First-principles data

formula & space group & case & method & remark & result \\
\hline
BiSb5Se4S2Te3 & P1 & - & vdW-DF-C09 & - & computed band gap 0.73 eV \\
(11$\bar{2}$0) trigonal Ir$_2$YO$_6$ surface & #162 & film 7.8 angstroms in thickness & LDA & not the ground state & density of states within about 0.2 eV of the Fermi level 0.524 states/eV per atom \\
(100) tetragonal Al$_3$Mn surface & #136 & film 6.2 angstroms in thickness & r2SCAN & - & surface energy 1.57 J/m2 \\
orthorhombic Ga$_5$NAs$_4$ & #44 & - & r2SCAN & - & density of states within about 0.4 eV of the Fermi level 0.020 states/eV per atom \\
rhombohedral NbSeTe & #160 & - & PET-OMAD-S (machine-learned potential) & doubtful: it includes the strain energy of another functional's geometry & energy of formation -0.67 eV/atom \\
rhombohedral CoFeLa$_2$O$_6$ & #148 & Ge replacing Co (Ge$_\text{Co}$), 1 of 4 replaced & HSE06 & - & computed widest gap near the Fermi level 2.355 eV; computed gap between filled and empty levels 0.000 eV; net spin moment of the cell 19 μB; largest spin moment on one atom 4.085 μB \\
tetragonal ScGeO & #129 & Se replacing O (Se$_\text{O}$), 1 of 8 replaced & LDA & doubtful: it includes the strain energy of another functional's geometry & substitution energy 7.01 eV \\
rhombohedral Mo$_7$Nb & #166 & Sc replacing Nb (Sc$_\text{Nb}$), 1 of 4 replaced & HISS & - & density of states within about 0.4 eV of the Fermi level 0.373 states/eV per atom \\
(110) tetragonal ZnCo$_2$Si surface & #123 & film 7.6 angstroms in thickness & optPBE-vdW & - & density of states within about 0.2 eV of the Fermi level 0.804 states/eV per atom \\
(110) tetragonal CuMo surface & #123 & film 7.2 angstroms in thickness & HISS & doubtful: it includes the strain energy of another functional's geometry & surface energy 2.24 J/m2 \\
(101) tetragonal AlNiScN surface & #129 & film 9.4 angstroms in thickness & LDA & - & work function 3.79 eV \\
tetragonal Pt$_2$Hf$_2$Sc & #127 & Mg replacing Sc (Mg$_\text{Sc}$), 1 of 6 replaced & PET-OMat-S (machine-learned potential) & - & substitution energy 0.09 eV \\